Calculated properties

Q: What does PET-OMAD-S (machine-learned potential) give for a sheet of VMoNbS6 (space group Cm) (1 layer) (remark: doubtful: it includes the strain energy of another functional's geometry)?
A: The E_form is -1.01 eV per atom.

Task: estimate the PBE0 result for Li2 Mg1 Na2 Te4 Zn1 (space group Cm, #8).
Answer: computed Eg 2.68 eV

Task: estimate the DFT (r2SCAN) result for the (100) face of B1 Mn1 (space group Cmcm, #63) (5.8 Å thin film).
Answer: E_surf 3.29 J/m2

Q: What does HSE06+D3(BJ) give for a Se_As center (site 1 of 5) in As5 I1 Te7 (space group P1, #1) (on 1 of 10 sublattice sites)?
A: The substitutional energy is 0.68 eV.